First-principles data

When one additional O atom incorporated in an amorphous Ta₂N matrix (single cell, highest saddle point on the lowest-barrier percolation path, Ta neighbors at 1.92, 1.97 and 2.03 Å, no ZPE correction) is calculated with PBEsol on rescaled r2SCAN geometries (remark: not checked against measurements; for H in metallic glasses such barriers are mostly above the measured ones; a learned potential made the glass), the activation energy of permeability (per atom, from triplet-state O₂ gas) is -1.83 eV.